{"formula": "wurtzite GaN", "sg": "P6₃mc", "case": "vacancy–iron complex (V(N)–Fe(Ga)), charge 0, spin 2, about Cs symmetry, nucleus: Ga with 4 N at 1.92 to 1.96 Å, 3.16 Å from the atom with the most spin, mean of 4 alike", "xc": "HSE06 hybrid DFT", "CQ(⁶⁹Ga) [MHz]": -8.00, "quadrupolar asymmetry parameter ηQ": 0.78, "N↑ − N↓ in the atom's Voronoi cell [electrons]": 0.008, "spin-up minus spin-down s occupation in the atom's PAW sphere [electrons]": 0.002, "p-orbital spin population in the atom's PAW sphere [electrons]": 0.003, "integrated d spin density inside the atomic PAW sphere [electrons]": 0.003}
{"formula": "beta-Ga2O3", "sg": "C2/m", "case": "C on O's site next to N on O's site, charge 0, spin 1/2, on the O site with 3 Ga at a mean 1.87 Å and the O site with 3 Ga at a mean 1.87 Å, about Cs symmetry, nucleus: Ga with 4 O at 1.84 to 1.87 Å, 4.75 Å from the atom with the most spin, mean of 2 alike", "xc": "r2SCAN on HSE06 geometries", "remark": "this charge is never the stable one", "CQ(⁶⁹Ga) [MHz]": 15.0, "N↑ − N↓ in the atom's Voronoi cell [electrons]": 0.003}
{"formula": "Ga1 In1 O4 Zn1", "sg": "P2/m", "case": "substitutional chromium impurity at the gallium site (Cr(Ga)), Ga and Zn ordered in rows, charge +1, spin 1, about Cs symmetry, nucleus: Ga with 4 O at 1.87 to 1.88 Å, 3.18 Å from the atom with the most spin", "xc": "DD-PBE0 on HSE06 geometries", "CQ(⁶⁹Ga) [MHz]": 9.26, "N↑ − N↓ in the atom's Voronoi cell [electrons]": 0.004}